Calculated properties

Calculations on the orthorhombic TiV₂Cr(114) surface (Immm) with r2SCAN yield a surface energy σ of 2.40 J m-2. Calculations on the (10-11) surface of Hf3GeC2 (P63/mmc) with r2SCAN yield a surface energy σ of 2.23 J m-2. Calculations on the trigonal CaZn₂Sb₂(101̄3) surface (P3̄m1) with r²SCAN+rVV10 yield a surface energy σ of 0.63 J m-2. With r²SCAN+rVV10, we obtain for the (102) surface of ZnBeTe2 (I-42d) a surface energy σ of 0.50 J m-2. Calculations on the orthorhombic CaPdGe₂(100) surface (Cmcm) with r2SCAN yield a surface energy σ of 0.92 J m-2. With r2SCAN, we obtain for the tetragonal GaAlSb₂(001) surface (P4̄m2) a surface energy σ of 0.72 J m-2. Calculations on the cubic CaRh₃C(110) surface (Pm3̄m) with r2SCAN yield a surface energy σ of 1.78 J m-2. With r²SCAN+rVV10, we obtain for the cubic Pd₇Te(331) surface (Fm3̄m) a surface energy σ of 1.70 J m-2. Calculations on the β-cadmium indium selenide(102) surface (I4̄) with r²SCAN+rVV10 yield a surface energy σ of 0.62 J m-2. With r2SCAN, we obtain for the tetragonal Hf₂TcAl(001) surface (P4/mmm) a surface energy σ of 1.83 J m-2. Calculations on the cubic FeCo(331) surface (Fd3̄m) with r2SCAN yield a surface energy σ of 2.68 J m-2. Calculations on the monoclinic Sb₅Se(111) surface (Cm) with r2SCAN (remark: perhaps lowered by a distortion) yield a surface energy σ of 0.21 J m-2. With r2SCAN, we obtain for the triclinic CdSnGeSbP(101) surface (P1) a surface energy σ of 0.46 J m-2. Calculations on the (211) surface of LaMg8Al4 (I4/mmm) with r2SCAN yield a surface energy σ of 0.89 J m-2. With r²SCAN+U, we obtain for the hexagonal FeInO₃(0001) surface (remark: may be polar) a surface energy σ of 1.52 J m-2. Calculations on the (01-15) surface of CuPt-ordered InGaP2 (R3m) with r²SCAN+rVV10 (remark: may be polar) yield a surface energy σ of 1.14 J m-2. Calculations on the orthorhombic Sc₂Ge₃(110) surface (Immm) with r2SCAN yield a surface energy σ of 0.99 J m-2. Calculations on the tetragonal NaInS₂(101) surface (I4̄2d) with r²SCAN+rVV10 yield a surface energy σ of 0.59 J m-2. With r2SCAN, we obtain for the (111) surface of TiFe14Al (Cmmm) a surface energy σ of 2.42 J m-2. Calculations on the orthorhombic Sc₅Ir₂Ga₅(010) surface (Immm) with r2SCAN yield a surface energy σ of 1.55 J m-2. Calculations on the orthorhombic HfGe(010) surface (Cmcm) with r2SCAN yield a surface energy σ of 1.10 J m-2. With r²SCAN+rVV10, we obtain for the (110) surface of Li2NiIn (F-43m) (no spin) a surface energy σ of 1.11 J m-2. With r²SCAN+rVV10, we obtain for the (001) surface of Hg2Cd2ZnTe5 (I-4m2) (remark: may be polar) a surface energy σ of 1.06 J m-2. Calculations on the beta-aluminium trifluoride(110) surface with r2SCAN yield a surface energy σ of 0.69 J m-2.